Computed values

At the r2SCAN level, Mg on In's site next to P on In's site in zinc-blende InP (space group F-43m) (charge +1, Cs symmetry, local vibrational mode: the 6th highest of 12 found about its light atoms, mostly of atoms other than the defect's P and Mg, in a phonon gap) (remark: further local modes may be missing) shows a highest proportion of the mode's vibrational kinetic energy localised on any one of the 3 P neighbours 2.27 Å from the P of the defect of 0.31, an E<sub>kin</sub>(atom)/E<sub>kin</sub>(mode) for one P at 2.23 Å from the defect P of 0.25, a mode kinetic energy fraction on the 2nd largest contributor of the 3 P neighbors 2.27 Å from the defect's P of 0.12, a fraction of the mode's kinetic energy localized on the defect's Mg atom of 0.07, a proportion of the mode's vibrational kinetic energy localized on one P neighbor 2.27 Å from the P of the defect (3rd highest of 3 such neighbors) of 0.07 and a kinetic energy fraction of the mode localized on a P neighbor at 2.55 Å from the defect Mg of 0.03. According to r2SCAN, the Si<sub>Ga</sub>–Mn<sub>Ga</sub> pair in wurtzite gallium nitride (space group P6<sub>3</sub>mc, #186) (charge +1, Cs symmetry, local vibrational mode: the 5th highest of 8, mostly of atoms other than the defect's Si, in a phonon gap) has a modal KE fraction (N neighbour, 1.75 Å from defect Si) of 0.53, a modal KE fraction (N neighbour, 1.79 Å from defect Si) of 0.09, a fractional contribution to the mode's kinetic energy from the larger contributor of 2 nitrogen atoms 1.78 Å from the defect's silicon of 0.08, a mode kinetic energy fraction on N at 1.78 Å from the defect Si atom (lower value of 2 such neighbors) of 0.06, a fraction of the mode's kinetic energy localized on the defect's Si atom of 0.05 and a fractional contribution to the mode kinetic energy from a Mn atom in the neighbourhood of the defect of 0.03. According to r2SCAN, the H<sub>i</sub>–Va<sub>O</sub> pair in cubic yttrium oxide (charge -1, C1 symmetry, local vibrational mode: the 3rd highest of 3) has a fraction of the mode's kinetic energy localized on the defect's H atom of 0.96 and an angle between ⟨111⟩ and the displacement of the defect H atom of 5 deg. According to r2SCAN, the P<sub>Se</sub>–O<sub>Se</sub> pair in 2H-tungsten diselenide (2H polytype, at the measured lattice, charge -1, C3v symmetry, local vibrational mode: the highest of 5) has a fraction of the mode's kinetic energy localized on the defect's O atom of 0.89, a fraction of the mode's kinetic energy localized on the defect's P atom of 0.07 and an angle between the c axis and the displacement of the defect O atom of 1 deg. At the r2SCAN level, the P<sub>Te</sub>–P<sub>Te</sub> pair in zinc-blende cadmium telluride (charge +2, C1 symmetry, local vibrational mode: the 7th highest of 7 found about its light atoms) (remark: may lie within the host's longitudinal optical band) shows a fractional contribution to the mode kinetic energy from a Te atom in the neighbourhood of the defect of 0.20, a kinetic energy fraction of the mode localized on a Cd neighbor at 2.55 Å from the defect P of 0.19, a greater of the fractional contributions to the mode kinetic energy from the 2 Cd neighbours 2.60 Å away from the P of the defect of 0.09, a mode kinetic energy fraction on one of the two defect P atoms of 0.07, a proportion of the vibrational mode's kinetic energy carried by the other atom of the defect's P pair of 0.07 and a kinetic energy fraction of the mode localized on a Cd neighbor at 2.51 Å from the defect P of 0.06. At the r2SCAN level, the Ti<sub>Mg</sub>–B<sub>Mg</sub> pair in magnesium oxide (space group Fm-3m, #225) (charge +3, Cs symmetry, local vibrational mode: the 4th highest of 4) shows a fraction of the mode's kinetic energy localized on the defect's B atom of 0.59, a KE(O)/KE(mode) for O at 1.41 Å from defect B (maximum over 3 such atoms) of 0.08, a fractional contribution to the mode's kinetic energy from the 2nd largest contributor of 3 oxygen atoms 1.41 Å from the defect's boron of 0.08, a KE(O)/KE(mode) for O at 1.41 Å from defect B (3rd highest ratio of 3 such atoms) of 0.08 and an angle between ⟨111⟩ and the displacement of the defect B atom of 0 deg. At the r2SCAN level, the H<sub>i</sub>–W<sub>Hf</sub> pair in ordered Hf<sub>0.5</sub>Zr<sub>0.5</sub>O<sub>2</sub> (space group Pc, #7) (polar orthorhombic phase, Hf and Zr in alternate (001) planes, charge 0, C1 symmetry, local vibrational mode: the 3rd highest of 3) shows a fraction of the mode's kinetic energy localized on the defect's H atom of 0.95. According to r2SCAN, the O<sub>i</sub>–Cl<sub>O</sub> pair in monoclinic zirconia (space group P2<sub>1</sub>/c, #14) (charge +1, at a 3-fold site of O, C1 symmetry, local vibrational mode: the only one, mainly a stretch of O-O) has a normalised kinetic energy distribution (KED) weight in the mode for a neighbouring O atom 1.48 Å away from the defect's O of 0.50 and a fraction of the mode's kinetic energy localized on the defect's O atom of 0.49. At the r2SCAN level, the Ti<sub>In</sub>–N<sub>O</sub> pair in c-indium oxide (charge +2, C1 symmetry, local vibrational mode: the 2nd highest of 2) (remark: may lie within the host's longitudinal optical band) shows a fraction of the mode's kinetic energy localized on the defect's N atom of 0.47, a kinetic energy fraction of the mode localized on a Ti neighbor at 1.92 Å from the defect N of 0.14, a modal KE fraction (O neighbour, 1.51 Å from defect N) of 0.11, a fractional contribution to the mode kinetic energy from an O atom in the neighbourhood of the defect of 0.07 and an angle between ⟨100⟩ and the displacement of the defect N atom of 12 deg. According to r2SCAN, the N<sub>O</sub>–Al<sub>Ge</sub> pair in quartz-type germanium dioxide (charge +1, C1 symmetry, local vibrational mode: the 5th highest of 5 found about its light atoms, in a phonon gap) has a modal KE fraction (Al neighbour, 1.98 Å from defect N) of 0.28, a fraction of the mode's kinetic energy localized on the defect's N atom of 0.20, a modal KE fraction (O neighbour, 1.34 Å from defect N) of 0.12, a fractional contribution to the mode kinetic energy from an O atom in the neighbourhood of the defect of 0.03 and an angle between the c axis and the displacement of the defect N atom of 22 deg. According to r2SCAN, the N<sub>i</sub>–As<sub>Si</sub> pair in 4H-silicon carbide (4H polytype, charge +1, C1 symmetry, local vibrational mode: the highest of 4, mainly a stretch of C-N) has a kinetic energy fraction of the mode localized on a C neighbor at 1.35 Å from the defect N of 0.53, a fraction of the mode's kinetic energy localized on the defect's N atom of 0.46 and an angle between the c axis and the displacement of the defect N atom of 56 deg. At the r2SCAN level, the Va<sub>O</sub>–Si<sub>Hf</sub> pair in hafnium oxide (space group Pca2<sub>1</sub>, #29) (charge +2, at a 3-fold site of O, C1 symmetry, local vibrational mode: the 2nd highest of 2, mainly a stretch of O-Si) (remark: the structure may be metastable in r2SCAN; may lie within the host's longitudinal optical band) shows a modal KE fraction (O neighbour, 1.67 Å from defect Si) of 0.37, a fraction of the mode's kinetic energy localized on the defect's Si atom of 0.31, a modal KE fraction (O neighbour, 1.69 Å from defect Si) of 0.05 and a modal KE fraction (O neighbour, 1.70 Å from defect Si) of 0.03. According to r2SCAN, the H<sub>i</sub>–Va<sub>Ca</sub> pair in calcium fluoride (space group Fm-3m, #225) (charge -1, C2v symmetry, local vibrational mode: the 3rd highest of 4, a bend or wag of H across its bonds to F and F) has a fraction of the mode's kinetic energy localized on the defect's H atom of 0.96 and an angle between ⟨110⟩ and the displacement of the defect H atom of 1 deg. According to r2SCAN, Be on Ga's site next to Sn on Ga's site in zinc-blende GaAs (space group F-43m) (charge 0, Cs symmetry, local vibrational mode: the 3rd highest of 3) has a fraction of the mode's kinetic energy localized on the defect's Be atom of 0.93, a modal KE fraction (As neighbour, 2.30 Å from defect Be) of 0.04 and an angle between ⟨111⟩ and the displacement of the defect Be atom of 14 deg.